First-principles data

We ran rev-vdW-DF2 on the reaction Mo((CH3)3CN)2Cl* → Mo((CH3)3CN)2* + Cl* on Mo(110) (remark: this method puts whole depositions too far uphill; a ligand is bound by another atom than usual) and found that its reaction energy (each species adsorbed separately) is -1.04 eV.